Q: What does DFT-HSE06 give for Zn substituting for Hg (site 5 of 5) in CdHg5STe5 (space group Cm) (1 in 15)?
A: The computed gap between filled and empty levels is 0.154 eV.

Task: estimate the DFT-HSE06 result for a lead atom occupying a lithium lattice site (Pb_{Li}) in Li2VF6 (space group P42/mnm) (1 of 8 replaced).
Answer: computed gap between filled and empty levels 0.000 eV, net spin moment of the cell 5 μB and largest spin moment on one atom 1.599 μB

Q: What does DFT-PBEsol give for Nb substituting for Sc in ScRhZn4 (space group F-43m) (1 in 4)?
A: The computed gap between filled and empty levels is 0.000 eV.

Task: estimate the DD-r2SCANH result for a carbon atom occupying a nitrogen lattice site (C_{N}) (site 3 of 4) in Y3Sc4N7 (space group Immm) (1 of 14 replaced) (remark: doubtful: a missing or small moment may come from starting with too little spin, or none).
Answer: computed gap between filled and empty levels 0.000 eV, net spin moment of the cell 0.234 μB and largest spin moment on one atom 0.072 μB

Task: estimate the rev-vdW-DF2 result for a tellurium atom occupying an antimony lattice site (Te_{Sb}) (site 2 of 5) in BeSb2 (space group C2/c) (1 of 32 replaced).
Answer: computed gap between filled and empty levels 0.000 eV

Q: What does DFT-PBEsol give for neutral indium on the phosphorus site (In_{P}) (next to 1 Al, 2 Ga and 1 In) in In2GaAlP4 (space group Pc) (supercell size: 32 atoms) (remark: doubtful: the moment doesn't fit the electron count, so bands are partly filled on this k-mesh)?
A: The computed gap between filled and empty levels is 0.000 eV.

Q: What does MS-B86bl give for a platinum atom occupying a gallium lattice site (Pt_{Ga}) in wurtzite gallium(III) arsenide (6.25% Pt doping)?
A: The computed gap between filled and empty levels is 0.000 eV.

Task: estimate the optB86b-vdW result for a germanium atom occupying an indium lattice site (Ge_{In}) in antiperovskite Ti3InN (12.5% Ge doping).
Answer: computed gap between filled and empty levels 0.000 eV

Task: estimate the DFT-r2SCAN result for Mg substituting for Ag in AgInSe2 (space group R-3m) (1 in 7).
Answer: computed gap between filled and empty levels 0.000 eV

Q: What does rVV10 give for a neutral native nitrogen interstitial (N_{i}) in Mg3HfTi2N6 (space group C2/m) (supercell size: 48 atoms)?
A: The computed gap between filled and empty levels is 0.165 eV.

Q: What does DFT-r2SCAN give for a neutral nitrogen vacancy defect (Vac_{N}) (site 2 of 3) in In2Al4N3P3 (space group P3m1) (supercell size: 48 atoms) (remark: doubtful: the moment doesn't fit the electron count, so bands are partly filled on this k-mesh)?
A: The computed gap between filled and empty levels is 0.000 eV.

Q: What does DFT-PBEsol give for a tin atom occupying a chromium lattice site (Sn_{Cr}) in Cr2Si2O7 (space group C2/m) (1 of 6 replaced) (remark: not the ground state)?
A: The computed gap between filled and empty levels is 0.361 eV.

Q: What does SCAN+rVV10 give for P substituting for S (site 3 of 3) in CdHg2S3 (space group Cc) (1 in 18)?
A: The computed gap between filled and empty levels is 0.000 eV.

Task: estimate the DFT (LDA) result for a neutral arsenic vacancy defect (Vac_{As}) (site 1 of 5) in InAl7PAs7 (space group Cm) (supercell size: 32 atoms).
Answer: computed gap between filled and empty levels 0.000 eV

Q: What does DFT-HSE06 give for a neutral tin vacancy defect (Vac_{Sn}) (next to 3 Si and 1 Sn) in Si7Ge4Sn3 (space group Cm) (supercell size: 42 atoms)?
A: The computed gap between filled and empty levels is 0.000 eV.

Q: What does DFT-HSE06 give for a neutral gold vacancy defect (Vac_{Au}) (2-fold site) in ScAuOSe (space group P21) (supercell size: 32 atoms)?
A: The computed gap between filled and empty levels is 0.000 eV and the largest spin moment on one atom is 0.143 μB.

Task: estimate the SCAN+rVV10 result for a tin atom occupying an indium lattice site (Sn_{In}) (site 6 of 7) in In7P4As2Sb (space group Imm2) (1 of 14 replaced).
Answer: computed gap between filled and empty levels 0.000 eV

Q: What does DFT-PBEsol give for a neutral F interstitial in SrPtWO6 (space group P312) (27-atom cell)?
A: The computed gap between filled and empty levels is 0.188 eV.

Task: estimate the DFT-HSE06 result for W substituting for Cd in CdAs2 (space group I4122) (1 in 8).
Answer: computed gap between filled and empty levels 0.085 eV, net spin moment of the cell 2 μB and largest spin moment on one atom 1.366 μB

Task: estimate the HISS result for a fluorine atom occupying an oxygen lattice site (F_{O}) (site 3 of 6) in α-CuI2O6 (1 of 24 replaced).
Answer: computed gap between filled and empty levels 0.888 eV, net spin moment of the cell 3 μB and largest spin moment on one atom 0.825 μB

Task: estimate the DFT-PBEsol result for a neutral germanium vacancy defect (Vac_{Ge}) (site 1 of 3) in ordered Ge0.75Si0.25 (space group P21/m) (+2% biaxial epitaxial strain on (001), i.e. {10-10} of the hexagonal parent, 32-atom simulation cell) (remark: doubtful: the moment doesn't fit the electron count, so bands are partly filled on this k-mesh).
Answer: computed gap between filled and empty levels 0.000 eV

Q: What does DFT-PBEsol give for neutral interstitial fluorine (F_{i}) in ordered Sn0.1875Ge0.75Si0.0625 (space group P3m1) (supercell size: 48 atoms)?
A: The computed gap between filled and empty levels is 0.000 eV.

Task: estimate the DFT-HSE06 result for a gallium atom occupying a zinc lattice site (Ga_{Zn}) in Sr2MnZnO2S2 (space group Cm) (1 of 4 replaced).
Answer: computed gap between filled and empty levels 0.000 eV

Task: estimate the DFT-r2SCAN result for a neutral As vacancy (site 6 of 6) in In2Ga5As6Sb (space group Imm2) (28-atom cell).
Answer: computed gap between filled and empty levels 0.000 eV

Task: estimate the DFT-r2SCAN result for Hg3ZnS2Se2 (space group Pmm2).
Answer: computed gap between filled and empty levels 0.000 eV

Task: estimate the SCAN+rVV10 result for a lead atom occupying a copper lattice site (Pb_{Cu}) in Cu2CoSnSe4 (copper cobalt tin selenide) (space group I-42m) (1 of 8 replaced).
Answer: computed gap between filled and empty levels 0.000 eV

Q: What does DFT (LDA) give for neutral sulfur on the molybdenum site (S_{Mo}) (site 1 of 4) in Mo4SSe5Te2 (space group P1) (supercell size: 24 atoms) (remark: doubtful)?
A: The computed gap between filled and empty levels is 0.070 eV.

Task: estimate the optPBE-vdW result for a cadmium atom occupying an indium lattice site (Cd_{In}) (next to 3 As and 1 Sb) in ordered InAs0.875Sb0.125 (space group I-42m) (1 of 16 replaced).
Answer: computed gap between filled and empty levels 0.000 eV

Q: What does DFT-HSE06 give for a neutral P vacancy (site 1 of 3) in TaNb7As3P5 (space group C2) (32-atom cell)?
A: The computed gap between filled and empty levels is 0.000 eV.

Q: What does r2SCAN+rVV10+SOC give for a cadmium atom occupying a copper lattice site (Cd_{Cu}) in stannite Cu2HgGeS4 (space group I-42m) (1 of 8 replaced)?
A: The computed gap between filled and empty levels is 0.000 eV.

Q: What does DFT-PBEsol give for a copper atom occupying a mercury lattice site (Cu_{Hg}) (next to 1 Se and 3 Te) in CdHg3SeTe3 (space group Amm2) (1 of 12 replaced)?
A: The computed gap between filled and empty levels is 0.000 eV.

Task: estimate the SOGGA result for neutral antimony on the indium site (Sb_{In}) (next to 2 P and 2 Sb) in In5AlP4Sb2 (space group Pmm2) (supercell size: 24 atoms).
Answer: computed gap between filled and empty levels 0.000 eV